DFT-PBEsol predicts that PdNi$_2$In (space group P4/mmm) has a stiffness matrix element C12 of 151.0 GPa, a stiffness matrix element C13 of 149.3 GPa, a stiffness matrix element C33 of 207.2 GPa, a stiffness matrix element C44 of 98.37 GPa, a largest single-site spin moment (m$_{max}$) of 0.289 μ_B and a Poisson's ratio (Voigt–Reuss–Hill average) of 0.334.
DFT-r2SCAN predicts that KCdAs (space group P4/nmm) (remark: without LO-TO splitting) has a highest-frequency Γ mode without LO–TO splitting of 175 cm⁻¹.
PET-OMAD-S (machine-learned potential) gives Ba6NaCd2In3 (space group Immm) (-1% biaxial strain in the (010) plane) a V/N of 37.3 Å³ per atom.
SCAN predicts that HfSi$_2$ (space group P6$_4$22) (constrained to the TaSi$_2$ lattice) has an average DOS within approximately ±0.2 eV of the Fermi level of 0.321 states/eV per atom.
PET-OMAD-S (machine-learned potential) gives YZrBi (space group I4/mmm) a stiffness matrix element C44 of 37.48 GPa, a Poisson's ratio (Voigt–Reuss–Hill average) of 0.305, an isotropic aggregate V$_P$ of 3.763 km s⁻¹, a S-wave velocity of the polycrystalline material of 1.994 km s⁻¹ and a Debye characteristic temperature from elastic data of 225.1 K.
DFT-PBEsol gives NbAsP (space group C2/m) a Hill shear modulus of 99.09 GPa, a VRH Young's modulus of 243.4 GPa, a Poisson's ratio (Voigt–Reuss–Hill average) of 0.228, an isotropic aggregate V$_P$ of 6.545 km s⁻¹, a S-wave velocity of the polycrystalline material of 3.885 km s⁻¹ and a Debye characteristic temperature from elastic data of 500.5 K.
MEAM (force field) predicts that L12 Fe3Pt (space group Pm-3m) (-2.4% biaxial strain in the (110) plane) has an E(ε) − E(0) of 14.16 meV/atom and a mean in-plane stress σ$_∥$ (positive = tensile) of -7.515 GPa.
PET-OMat-S (machine-learned potential) predicts that BaBi (space group P-62m) has a frequency of the lowest Γ-point optical mode (negative values denote imaginary frequencies) of 28.23 cm⁻¹.